Simulation summary

When MgNiSnO4 (Imma) is calculated with r2SCAN+U shifted to the HSE06 gap, the threshold energy for direct absorption of 1 per micrometer is 4.57 eV, the calculated absorption edge offset above Eg is 1.41 eV, the threshold energy for direct absorption of 10 per micrometer is 5.33 eV, the direct contribution to the absorption coefficient at 589 nm is 0.00 per μm and the ideal solar cell efficiency for a 0.5 μm thick absorber with direct absorption only is 0.1 %.

We ran r2SCAN+rVV10 shifted to the HSE06 gap on CsOH·3H2O (P2_1/c, monoclinic) and found that its threshold energy for direct absorption of 1 per micrometer is 6.83 eV, its calculated absorption edge offset above Eg is 0.32 eV, its threshold energy for direct absorption of 10 per micrometer is 7.85 eV, its direct contribution to the absorption coefficient at 589 nm is 0.00 per μm and its ideal solar cell efficiency for a 0.5 μm thick absorber with direct absorption only is 0.0 %.

When C5H7N3OS (P-1) is calculated with r2SCAN+rVV10 shifted to the HSE06 gap, the threshold energy for direct absorption of 1 per micrometer is 5.09 eV, the calculated absorption edge offset above Eg is 0.04 eV, the threshold energy for direct absorption of 10 per micrometer is 5.13 eV, the direct contribution to the absorption coefficient at 589 nm is 0.00 per μm and the ideal solar cell efficiency for a 0.5 μm thick absorber with direct absorption only is 0.0 %.

When Li5NCl2 (R-3m, rhombohedral) is calculated with r2SCAN shifted to the HSE06 gap, the threshold energy for direct absorption of 1 per micrometer is 3.27 eV, the calculated absorption edge offset above Eg is 0.14 eV, the threshold energy for direct absorption of 10 per micrometer is 4.13 eV, the direct contribution to the absorption coefficient at 589 nm is 0.00 per μm and the ideal solar cell efficiency for a 0.5 μm thick absorber with direct absorption only is 2.2 %.